Within r2SCAN with half a core hole, an O atom (neighbours Zn at 2.03 Å (which has 5 O), In at 2.04 Å (4 O), In at 2.13 Å (5 O); 2.52 Å from the defect) at an O vacancy (charge +2; the missing O was bonded to 3 In; nearest metals In at 2.2 Å, In at 2.3 Å, In at 2.6 Å, Ga at 3.3 Å and Zn at 3.7 Å) in amorphous InGaZnO₄ with a low mass density of 4.75 g cm⁻³ (1 eV broadening, energy scale calibrated to ZnO's measured peak) (remark: such values missed their lab check; a learned potential made the glass; includes a lasting rearrangement of the glass) is found to have an O K-edge absorption threshold (taken at a cross-section of 0.25 Mb) of 530.05 eV, an E_centroid (O K-edge XAS, 528–548 eV) of 538.19 eV, a 1st peak energy in O K-XANES (of 4 peaks) of 532.1 eV, an O K-edge XAS peak position (peak 2 of 4) of 533.8 eV, an energy of the 3rd of 4 absorption maxima at the oxygen K edge of 536.0 eV and an O K-edge XANES peak energy (peak 4 of 4) of 542.8 eV.